DFT-HSE06 gives a substitutional Al impurity at the B site in c-BN (neutral) a distance between Al and its 4 nearest N neighbours of 1.74 Å and an Al–N stretching force constant for the 4 nearest N neighbors of 23.3 eV/Å².
DFT-r2SCAN predicts that Al on Ga's site in wurtzite GaN (P63mc) (neutral) has a distance between Al and its 3 nearest N neighbours of 1.90 Å, an Al–N stretching force constant for the 3 nearest N neighbors of 8.8 eV/Å², a d(Al–N) for the 4th nearest N atom of 1.90 Å and a spring constant along the line from aluminum to the 4th closest nitrogen atom of 8.3 eV/Å².
DFT-HSE06 gives wurtzite AlN a distance between Al and its 3 nearest N neighbours of 1.89 Å, an Al–N stretching force constant for the 3 nearest N neighbors of 8.8 eV/Å², a d(Al–N) for the 4th nearest N atom of 1.90 Å and a spring constant along the line from aluminum to the 4th closest nitrogen atom of 7.9 eV/Å².
DFT-r2SCAN gives a substitutional Al impurity at the In site in hexagonal InN (neutral) a distance between Al and its 4 nearest N neighbours of 1.94 Å and an Al–N stretching force constant for the 4 nearest N neighbors of 6.5 eV/Å².